Computed values

B3N2P (I-4m2), (100) surface, 8.3 Å film
functional: r²SCAN+D3(BJ)-ATM
electron affinity: 4.28 eV